Simulation summary

According to r²SCAN+rVV10, Ba1 S2 Zn1 in Pnma, No. 62 has a Ba-projected mean phonon frequency of 87 1/cm, a Zn-projected mean phonon frequency of 146 1/cm and a S-projected mean phonon frequency of 214 1/cm.
According to r2SCAN meta-GGA, B2 Nb2 Ru1 in P4/mnc, No. 128 has a Nb-projected mean phonon frequency of 202 1/cm, a Ru-projected mean phonon frequency of 186 1/cm and a B-projected mean phonon frequency of 528 1/cm.
According to r2SCAN meta-GGA, SrCaCoN2 in C2/m has a Sr-projected mean phonon frequency of 135 1/cm, a Ca-projected mean phonon frequency of 211 1/cm, a Co-projected mean phonon frequency of 218 1/cm and a N-projected mean phonon frequency of 416 1/cm.
According to r2SCAN meta-GGA, Bi2 Pd4 Sb2 Zr3 in I$\bar{4}$2m, No. 121 has a Zr-projected mean phonon frequency of 166 1/cm, a Pd-projected mean phonon frequency of 141 1/cm, a Bi-projected mean phonon frequency of 102 1/cm and a Sb-projected mean phonon frequency of 128 1/cm.